First-principles data

* Ir4Y3Zr7 (C2/m): r²SCAN interband ε_2 at 3 eV 15, interband ε_2 at 5 eV 11
* AsGe2Ni6 (P-62m): r²SCAN incompressibility 180 GPa
* AgPt3Sr4 (Pmm2): r²SCAN ratio of absorption cross-section to particle volume for a small sphere suspended in water at wavelengths of 400 to 700 nm 18 μm²/μm³, ratio of absorption cross-section to particle volume for a small sphere suspended in water at wavelengths of 700 to 1350 nm 6.7 μm²/μm³
* ClCs6Dy21S34 (C2/m): r2SCAN+rVV10 (remark: 4f levels left out) energy above the ground-state hull 0.0 meV/atom, ρ 5.23 g/cm³